Simulation summary

DFT (r2SCAN) predicts that hexagonal samarium phosphate has a mean Sm on-site force constant of 211 N/m, a mean P on-site force constant of 1043 N/m and a mean O on-site force constant of 343 N/m.
r²SCAN+rVV10 predicts that Al$_3$AsSe$_3$ (No. 8) has a mean Al on-site force constant of 171 N/m, a mean As on-site force constant of 186 N/m and a mean Se on-site force constant of 134 N/m.
DFT (r2SCAN) gives monoclinic praseodymium niobate a mean Pr on-site force constant of 212 N/m, a mean Nb on-site force constant of 626 N/m and a mean O on-site force constant of 211 N/m.
DFT (r2SCAN) gives HfN$_4$Ti$_3$ (No. 221) a mean Hf on-site force constant of 334 N/m, a mean Ti on-site force constant of 158 N/m and a mean N on-site force constant of 228 N/m.
DFT (r2SCAN) predicts that AsRhV (No. 62) has a mean V on-site force constant of 118 N/m, a mean Rh on-site force constant of 201 N/m and a mean As on-site force constant of 216 N/m.
DFT (r2SCAN) gives molybdenum monoboride (MoB) (No. 141) a mean Mo on-site force constant of 302 N/m and a mean B on-site force constant of 210 N/m.
r²SCAN+rVV10 gives As$_2$BaP (No. 12) a mean Ba on-site force constant of 61 N/m, a mean As on-site force constant of 126 N/m and a mean P on-site force constant of 172 N/m.
r²SCAN+U gives Ba$_3$FeO$_6$Rh (No. 167) a mean Ba on-site force constant of 114 N/m, a mean Fe on-site force constant of 189 N/m, a mean Rh on-site force constant of 486 N/m and a mean O on-site force constant of 147 N/m.